We ran DFT-PBE on the (001) surface of LaB<sub>12</sub> (space group Fm-3m) (slab thickness = 11.4 Å) and found that its DOS within ~0.2 eV of E<sub>F</sub> is 0.218 states/eV per atom.